HgZn3STe3 (R3m) was studied in PET-OMAD-S+D3(BJ) (machine-learned potential), where its formation energy equals -0.3 eV/atom.
RbKMgH4 (I4mm) was studied in PET-OMAD-S (machine-learned potential), where its formation energy equals -0.3 eV/atom.
HfGaZn (Imma) (with the lattice vectors of HfGaAl) was studied in hybrid DFT (HSE06), where its computed band gap equals 0.0 eV.
Within DFT-LDA, Zr2Pd2LiAg (Amm2) is found to have a volume of 17 Å³/atom.
Within hybrid DFT (HSE06), ScGa3Se4Te2 (C2) (remark: doubtful: it includes the strain energy of another functional's geometry) is found to have a formation energy of -0.6 eV/atom.
PdSe2Br6 (P-1) (under an applied pressure of 2 GPa) was studied in GW (G0W0@r2SCAN), where its computed smallest direct gap equals 2.089 eV.
Within rVV10, TiMo3S5Se3 (P3m1) is found to have an elastic constant C33 of 57.42 GPa, an elastic constant C44 of 14.55 GPa and a Poisson's ratio (Hill average) of 0.236.
Within DFT (r2SCAN), FePtNi2 (P4/mmm) is found to have a net magnetic moment of 1.3 μB/atom.
Within MACE-MPA-0 (machine-learned potential), KTlTeSe4 (Cm) is found to have a formation energy of -0.4 eV/atom.
Within HISS+SOC, SrPtAuZn (R3m) is found to have a density of states within about 0.2 eV of the Fermi level of 0.299 states/eV per atom and a mean Fermi velocity of 7.799 10⁵ m/s.
NaBaTi2O6 (P4/mmm) was studied in SevenNet-0 (machine-learned potential), where its bulk modulus equals 156 GPa.
Fe5Ir (C2/m) was studied in DFT (PBEsol), where its volume equals 12 Å³/atom.